DFT results

According to DFT-r2SCAN, the recoil ejection of SiI from the surface of hydrogen-terminated silicon (111) surface (one H per topmost atom) after replacing 2.6 hydrogen atoms per square nanometer with iodine (whole SiI group kicked along the outward surface normal, 3 Si–Si bonds to the surface, group's Si atom 2.48 Å below the topmost atom, 1.15 nm² cell, 0 K) has a ⟨d(Si-Si)⟩ to the surface before the kick of 2.34 Å, a r(Si–I) within the group, before the kick of 2.48 Å and a total Bader charge of the group before recoil of -0.32 e.